crystal  system  method  remark  Ge-F distance at the transition state (a bond that the reaction forms) [Å]  Si-H distance at the transition state (a bond that the reaction forms) [Å]  scissile F–H bond length in the transition structure [Å]  scissile Ge–Si bond length in the transition structure [Å]  lower bound on the imaginary frequency of the transition state [cm⁻¹]
Si0.5Ge0.5(100)-(2×1), with one F on each dimer atom  etch step (*Si)GeF3 + HF(g) → *SiH + GeF4(g) (HF breaking the last Ge-Si back bond; once the site has reacted with 2 F2), at the Ge that starts bonded to F at 1.70, F at 1.76, F at 1.76, F at 2.27 and Si at 2.37 Å, whose 2.37 Å bond breaks, 1.22 nm² cell  r2SCAN+rVV10  one random arrangement of the alloy  1.91  1.81  1.20  2.78  1013